DFT results

| Crystal | Space group | Case | Method | Result |
|---|---|---|---|---|
| Cs3AuSe | P63/mmc | - | PBEsol | hole effective mass (harmonic mean over directions) 2.893 m₀ |
| Y₄AlN₅ | I4/mmm, no. 139 | - | SevenNet-0 (machine-learned potential) | min. optical phonon freq. at Γ (imag. as negative) -341.9 cm^-1 |
| HfZrSn2S8 | Pm | +2% biaxial strain in the (001) plane, other dimensions held | r²SCAN+D3(BJ) | hole effective mass (harmonic mean over directions) 0.680 m₀ |
| LaAgZnAs₂ | P3m1, no. 156 | [11̄00], [0001] shear strain component = +1.8% | PBE | calculated minimum direct band gap 0.250 eV |